DFT results

Crystal	Method	Remark	Result
crystalline TaWN2 on amorphous ZrO2 with 4.5 O/nm² between them	r²SCAN	a learned potential made the glass; this method failed its lab check	metal gate effective work function 4.407 eV
crystalline CuRh on amorphous HfO2 with 7 O/nm² between them	r²SCAN	a learned potential made the glass; this method failed its lab check	metal gate effective work function 6.001 eV
crystalline PtTa gate electrode on HfO$_2$	r²SCAN	a learned potential made the glass; this method failed its lab check	metal gate effective work function 4.242 eV
Ta$_3$Rh gate electrode on ZrO$_2$	r²SCAN	a learned potential made the glass; this method failed a lab check: effective work function on HfO₂	metal gate effective work function 3.991 eV
crystalline Pd$_3$Re gate electrode on Al$_2$O$_3$, with 2 interfacial O atoms per nm²	r²SCAN	a learned potential made the glass; this method failed its lab check	metal gate effective work function 5.280 eV
Zn$_3$W gate electrode on ZrO$_2$	r²SCAN	a learned potential made the glass; this method failed a lab check: effective work function on HfO₂	metal gate effective work function 3.890 eV
crystalline W$_3$Tc gate electrode on Al$_2$O$_3$, with 4.5 interfacial O atoms per nm²	r²SCAN	a learned potential made the glass; this method failed its lab check	metal gate effective work function 4.609 eV
AlIr gate electrode on HfO$_2$	r²SCAN	a learned potential made the glass; this method failed a lab check: effective work function on HfO₂	metal gate effective work function 3.928 eV
crystalline MgZr gate electrode on HfO$_2$, with 2 interfacial O atoms per nm²	r²SCAN	a learned potential made the glass; this method failed its lab check	metal gate effective work function 3.411 eV
crystalline CuNi on amorphous HfO2 with 7 O/nm² between them	r²SCAN	a learned potential made the glass; this method failed its lab check	metal gate effective work function 6.230 eV
Mo$_3$Nb gate electrode on HfO$_2$	r²SCAN	a learned potential made the glass; this method failed a lab check: effective work function on HfO₂	metal gate effective work function 3.851 eV
crystalline MoZrN$_2$ gate electrode on HfSiO$_4$	r²SCAN	a learned potential made the glass; this method failed its lab check	metal gate effective work function 5.123 eV
crystalline AlCu gate electrode on HfO$_2$	r²SCAN	a learned potential made the glass; this method failed its lab check	metal gate effective work function 3.651 eV
largely disordered ReSc on amorphous ZrO2 with 2 O/nm² between them	r²SCAN	a learned potential made the glass; this method failed its lab check	metal gate effective work function 3.572 eV
CdTi on amorphous ZrO2	r²SCAN	a learned potential made the glass; this method failed a lab check: effective work function on HfO₂	metal gate effective work function 3.732 eV
W3Pd on amorphous ZrO2	r²SCAN	a learned potential made the glass; this method failed a lab check: effective work function on HfO₂	metal gate effective work function 4.112 eV
OsPt on amorphous HfO2	r²SCAN	a learned potential made the glass; this method failed a lab check: effective work function on HfO₂	metal gate effective work function 4.848 eV
largely disordered Ni$_3$Zr gate electrode on ZrO$_2$, with 2 interfacial O atoms per nm²	r²SCAN	a learned potential made the glass; this method failed its lab check	metal gate effective work function 3.813 eV
largely disordered Ti$_3$Sc gate electrode on HfO$_2$, with 2 interfacial O atoms per nm²	r²SCAN	a learned potential made the glass; this method failed its lab check	metal gate effective work function 3.630 eV
crystalline MoPd gate electrode on HfSiO$_4$	r²SCAN	a learned potential made the glass; this method failed its lab check	metal gate effective work function 4.586 eV
Zr3Al on amorphous Al2O3	r²SCAN	a learned potential made the glass; this method failed a lab check: effective work function on HfO₂	metal gate effective work function 3.618 eV
crystalline Ir$_3$Hf gate electrode on ZrO$_2$, with 2 interfacial O atoms per nm²	r²SCAN	a learned potential made the glass; this method failed its lab check	metal gate effective work function 4.580 eV
crystalline Ir$_3$Os gate electrode on HfO$_2$, with 2 interfacial O atoms per nm²	r²SCAN	a learned potential made the glass; this method failed its lab check	metal gate effective work function 5.240 eV
crystalline V$_3$HfN$_4$ gate electrode on HfO$_2$, with 7 interfacial O atoms per nm²	r²SCAN	a learned potential made the glass; this method failed its lab check	metal gate effective work function 5.655 eV
largely disordered Ru$_3$Pb gate electrode on Al$_2$O$_3$, with 4.5 interfacial O atoms per nm²	r²SCAN	a learned potential made the glass; this method failed its lab check	metal gate effective work function 5.441 eV
crystalline VN gate electrode on HfSiO$_4$	r²SCAN	a learned potential made the glass; this method failed its lab check	metal gate effective work function 4.267 eV
Pd$_3$Mo gate electrode on HfO$_2$	r²SCAN	a learned potential made the glass; this method failed a lab check: effective work function on HfO₂	metal gate effective work function 4.539 eV
AgNb gate electrode on SiO$_2$	r²SCAN	a learned potential made the glass	metal gate effective work function 3.792 eV; Φ$_m$ of the separated electrode 3.931 eV; unrelaxed interfacial separation energy per unit area 0.268 J m⁻²
crystalline Y gate electrode on HfO$_2$, with 7 interfacial O atoms per nm²	r²SCAN	a learned potential made the glass; this method failed its lab check	metal gate effective work function 3.232 eV
crystalline RuTa gate electrode on HfO$_2$	r²SCAN	a learned potential made the glass; this method failed its lab check	metal gate effective work function 3.987 eV
La$_3$Pt gate electrode on Al$_2$O$_3$	r²SCAN	a learned potential made the glass; this method failed a lab check: effective work function on HfO₂	metal gate effective work function 3.411 eV
crystalline HfC gate electrode on HfO$_2$, with 2 interfacial O atoms per nm²	r²SCAN	a learned potential made the glass; this method failed its lab check	metal gate effective work function 5.389 eV